At the DFT-PBEsol level, the (100) surface of PdAu4In (C2/m) (4.3 Å film) shows a surface energy of 1.22 J/m2.

At the DFT (LDA) level, Cs3GaF6 (11-20) (R-3) (13.4-Å-thick slab) (remark: doubtful: it includes the strain energy of another functional's geometry) shows a surface energy of 0.32 J/m2.

According to r2SCAN+SOC, the (110) surface of CaY8 (I4/mmm) (15.0 Å film) (remark: doubtful: it includes the strain energy of another functional's geometry) has a surface energy of 1.08 J/m2.

According to PET-OMat-S (machine-learned potential), Ta2Mo3 (0001) (R-3m) (18.5-Å-thick slab) has a surface energy of 3.18 J/m2.

According to DFT (LDA), Ag3Al (100) (C2/m) (4.0-Å-thick slab) (remark: doubtful: it includes the strain energy of another functional's geometry) has a surface energy of 1.29 J/m2.

According to DFT-r2SCAN, the (100) surface of La2Ni2Sn (P4/mbm) (3.7 Å film) has a surface energy of 1.06 J/m2.

According to DFT-PBEsol, Sc4Rh2AuCu (10-10) (R-3m) (4.0-Å-thick slab) has a surface energy of 1.58 J/m2.

According to vdW-DF-cx, the (101) surface of Sr4Zn (I4/m) (14.9 Å film) (remark: doubtful: it includes the strain energy of another functional's geometry) has a surface energy of 0.82 J/m2.

At the r2SCAN+SOC level, YTaAl (100) (P4/nmm) (6.1-Å-thick slab) (remark: doubtful: it includes the strain energy of another functional's geometry) shows a surface energy of 1.80 J/m2.

At the DFT-PBEsol level, the (001) surface of Hf2TiNi2 (Immm) (4.2 Å film) shows a surface energy of 2.46 J/m2.

At the DFT-PBEsol level, the (110) surface of LiBa2RuO6 (Fm-3m) (5.6 Å film) shows a surface energy of 0.64 J/m2.

At the DFT-r2SCAN level, Zr6CuTe2 (10-10) (P-62m) (19.7-Å-thick slab) shows a surface energy of 1.37 J/m2.

At the r2SCAN+D3(BJ)-ATM level, CuZn3Ga (100) (Cmcm) (8.6-Å-thick slab) (remark: doubtful: it includes the strain energy of another functional's geometry) shows a surface energy of 1.11 J/m2.

At the r2SCAN+D3(BJ) level, Ba2Ag2Sn (010) (C2/c) (12.6-Å-thick slab) (remark: doubtful: it includes the strain energy of another functional's geometry) shows a surface energy of 0.84 J/m2.

According to EAM (force field), Co2NiAg (110) (P4mm) (5.5-Å-thick slab) has a surface energy of 1.51 J/m2.

According to DFT-HSE06, TiAl3N4 (100) (I4/mmm) (6.2-Å-thick slab) (remark: doubtful: it includes the strain energy of another functional's geometry) has a surface energy of 1.49 J/m2.

At the DFT-HSE06 level, Ba2PtAl (11-20) (R3m) (4.4-Å-thick slab) (remark: doubtful: it includes the strain energy of another functional's geometry) shows a surface energy of 0.41 J/m2.

According to HSEsol, V3Rh7 (100) (C2/m) (13.3-Å-thick slab) (remark: doubtful: it includes the strain energy of another functional's geometry) has a surface energy of 2.95 J/m2.

At the r2SCAN+D3(BJ)+SOC level, the (010) surface of Ag2SiTe3 (Cmc21) (11.4 Å film) (remark: doubtful: it includes the strain energy of another functional's geometry) shows a surface energy of 0.31 J/m2.

According to N12-SX, TiZn3 (0001) (P6_3/mmc) (4.3-Å-thick slab) (remark: doubtful: it includes the strain energy of another functional's geometry) has a surface energy of 1.52 J/m2.

At the PET-OMat-S (machine-learned potential) level, RbUAuSe3 (110) (Cmcm) (7.9-Å-thick slab) shows a surface energy of 0.38 J/m2.

According to SOGGA, the (100) surface of Pd2NiF8 (C2/m) (4.5 Å film) (remark: not the ground state; doubtful: it includes the strain energy of another functional's geometry) has a surface energy of 0.74 J/m2.

According to PET-OMat-S (machine-learned potential), the (100) surface of MgLaZnIn2 (I-4m2) (6.7 Å film) has a surface energy of 0.85 J/m2.

At the DFT-HSE06 level, CdZn2S3 (11-20) (R3m) (7.8-Å-thick slab) shows a surface energy of 0.36 J/m2.

At the DFT-PBEsol level, GdPdIn (10-10) (P-62m) (19.7-Å-thick slab) shows a surface energy of 1.39 J/m2.

According to DFT-HSE06, the (110) surface of Hf2FeCu (P4/mmm) (6.6 Å film) (remark: doubtful: it includes the strain energy of another functional's geometry) has a surface energy of 1.89 J/m2.

According to DFT (LDA), Pb3SnS4 (10-10) (R-3m) (3.6-Å-thick slab) (remark: doubtful: it includes the strain energy of another functional's geometry) has a surface energy of 0.57 J/m2.

At the PBEsol+D3(BJ) level, SnGeO4 (100) (Pmmm) (7.6-Å-thick slab) (remark: doubtful: it includes the strain energy of another functional's geometry) shows a surface energy of 2.19 J/m2.

According to DFT-r2SCAN, BaCuMnSe3 (110) (Cmcm) (11.4-Å-thick slab) has a surface energy of 0.35 J/m2.

At the HSEsol level, AuAg4In (11-20) (P3m1) (5.9-Å-thick slab) (remark: doubtful: it includes the strain energy of another functional's geometry) shows a surface energy of 0.88 J/m2.

According to DFT-HSE06, LaYRuCu (110) (F-43m) (7.3-Å-thick slab) (remark: doubtful: it includes the strain energy of another functional's geometry) has a surface energy of 1.07 J/m2.

At the DFT-HSE06 level, HfCo6Zn5 (010) (Cmmm) (12.2-Å-thick slab) (remark: doubtful: it includes the strain energy of another functional's geometry) shows a surface energy of 1.93 J/m2.